DFT results

| Crystal | Symmetry | System | Functional | Remark | Substitution energy [eV] |
|---|---|---|---|---|---|
| monoclinic ordered ZnSnP₁.₅Sb₀.₅ | C2 | Si at the Sb position, 1/4 substitution | r2SCAN | - | 1.04 |
| lautite (CuAsS) | - | Pb at the As position, 1/16 substitution | r2SCAN+SOC | doubtful: it includes the strain energy of another functional's geometry | 0.18 |
| cubic LaAuCu₄ | F4̄3m | Ag at the Au position, 1/4 substitution | r2SCAN | - | 0.67 |
| trigonal Pd₄Ag₅Sn₃ | P3m1 | Bi at the Sn position (next to 6 Ag and 6 Sn), 1/12 substitution | PET-OMat-S (machine-learned potential) | - | 0.52 |
| cubic SiC₂N₄ | Pn3̄m | Ru at the Si position, 1/8 substitution | PET-OMat-S (machine-learned potential) | - | 5.76 |
| plumboselite (Pb₃SeO₅) | - | In at the Se position, 1/4 substitution | rVV10 | - | 0.64 |
| trigonal Pd₂Ge | P31m | As at the Ge position (site 2 of 2), 1/9 substitution | r2SCAN | - | 0.26 |
| monoclinic Sn₆GeSi₅ | Pm | Al at the Si position (site 3 of 5), 1/10 substitution | MACE-MPA-0 (machine-learned potential) | - | 0.03 |
| tetragonal Hf₂TiSiO₈ | I4̄m2 | Sb at the Ti position, 1/4 substitution | PET-OMat-S (machine-learned potential) | - | 6.90 |
| triclinic Ca₂Zn₂Bi₃ | P1̄ | Pb at the Bi position (next to 1 Bi, 6 Ca and 1 Zn), 1/12 substitution | r2SCAN+SOC | doubtful: it includes the strain energy of another functional's geometry | 0.18 |
| trigonal Hf₃STe₅ | P3m1 | As at the Te position (site 5 of 5), 1/20 substitution | PET-OMat-S (machine-learned potential) | doubtful: it includes the strain energy of another functional's geometry | 0.99 |
| orthorhombic ordered TiW₀.₅Mo₀.₅Te₄ | Pmm2 | Ta at the Mo position, 1/4 substitution | r2SCAN+rVV10 | doubtful: it includes the strain energy of another functional's geometry | -0.51 |